Computed values

the (01-11) 1T-lithium titanium disulfide surface was studied in DFT-PBE, where its surface energy equals 0.5 J/m2.